compound; space group; case; method; result
SrInCuS2Se; Cmcm; -; r2SCAN; "D_calc 5.118 g/cc; average nearest-neighbor distance 2.525 Å; cell length a 3.940 Å; unit cell dimension b 13.00 Å; c-axis length 10.36 Å; mean distance between the indium site and the 6 closest atoms 2.712 Å"
Al5AsSb4; I-4; -; PBEsol; low-frequency dielectric constant 13.1
MAX-phase niobium gallium carbide; -; ε = +1% along [0001], all other strain components zero; r2SCAN; "N(E) within ~0.2 eV of E_F 0.419 states/eV per atom; E_strained − E_unstrained 1.311 meV/atom; stress along the uniaxial loading direction (positive for tension) 2.889 GPa"
La2Pd2AlInGa4; Pmm2; -; HSE06; frequency of the lowest Γ-point optical mode (negative values denote imaginary frequencies) 55.96 cm-1
CaK2Se2; P-3m1; biaxial ε_∥ = +0.8%, (10-10) plane; GLLB-SC; effective mass of electrons 0.33 m_e
dipalladium silicide; P6_3/mmc; -; AM05; N(E) within ~0.2 eV of E_F 0.451 states/eV per atom
Co5Pd2Ni5; C2/m; -3% biaxial strain in the (010) plane; EAM (force field); "E_strained − E_unstrained 12.98 meV/atom; half-trace of the in-plane stress tensor (compression negative) -6.364 GPa"
LaClAt2; R3m; biaxial ε_∥ = +1%, (0001) plane; N12-SX; effective mass of electrons 0.71 m_e